Simulation summary

| Formula | System | Functional | Remark | Result |
|---|---|---|---|---|
| ion-pair production in the gas phase (e + BHCl2 → BHCl⁺ + Cl⁻ + e) | - | r2SCAN-D4//ωB97X-D3(BJ) | not checked against measurements | thermochemical threshold at 0 K 9.30 eV |
| gas-phase dissociative ionization e⁻ + Ti(MeCp)I3 → TiI3 + MeCp⁺ + 2 e⁻ | - | r2SCAN-D4//ωB97X-D3(BJ) | not checked against measurements; the double hybrid and the other functionals disagree; a ground state's spin is unsure | thermochemical threshold at 0 K 11.14 eV |
| amorphous InGaZnO4 | O atom (of a hydroxyl; neighbours Zn at 2.04 Å (which has 5 O), Ga at 2.17 Å (6 O), In at 2.32 Å (6 O); H at 0.986 Å; 0.99 Å from the defect) at interstitial H (charge +1; as a hydroxyl; nearest metals Zn at 2.2 Å, In at 2.6 Å, Ga at 2.7 Å, In at 2.8 Å and Ga at 2.9 Å) | LAK on r2SCAN geometries | such values missed their lab check; a learned potential made the glass | ¹⁷O C_Q -5.21 MHz; electric field gradient asymmetry parameter 0.46 |
| gas-phase reaction Si(CH3)3(N(CH3)2) + C6H5OH → Si(CH3)3(OC6H5) + HN(CH3)2 | second reactant: a molecular model of a phenolic hydroxyl; surface modeled: an oxidised carbon mask, or a resist | ωB97X-D3(BJ) | - | d(Si-N) for the reacting bond of reactant 1 1.74 Å; Si-N Mayer BO (reacting bond, reactant 1) 1.07; atomic charge of Si in the first reactant from Hirshfeld population analysis 0.41 e; reacting H-O bond distance in reactant 2 0.96 Å; MBO(H–O) for the reacting bond in the second reactant 0.96 |